1. R-Nb2O5 (C2/m): DFT-r2SCAN density 4.49 g/cm³, energy above competing phases 9 meV/atom, cohesive energy 6.73 eV/atom [experimental value: Nb2O5 (monoclinic): density 4.6 g/cm³; Nb2O5 (phase not stated): cohesive energy 6.85 eV per atom (atomization enthalpy at 298 K, from measured heats, thermochemical cycle)]
2. CsCuCl₂ (I4/mcm): DFT-r2SCAN density 3.35 g/cm³, energy above competing phases 19 meV/atom, cohesive energy 3.24 eV/atom